With PET-OMat-S (machine-learned potential), we obtain for the Cd(Ga) defect (site 4 of 6) in a sheet of Ga3SeS2 (1 in every 18 substituted) a substitutional energy of 0.83 eV.